Calculated properties

silver zinc tin sulfide (space group I4̄2m, No. 121), under biaxial strain of +1% in the (110) plane by RS-DDH -> calculated direct gap E_g,dir 1.408 eV
CuK₂RbSe₂ (space group I4/mmm, No. 139) by SCAN+rVV10 -> calculated direct gap E_g,dir 1.824 eV
YSbO₄ (space group I4₁/amd, No. 141) by DFT (PBEsol) -> calculated direct gap E_g,dir 2.502 eV
K2Na2MgZn3P4 (space group Fmm2), +3% uniaxial strain along [100], other dimensions held by DD-RSH-CAM -> calculated direct gap E_g,dir 1.707 eV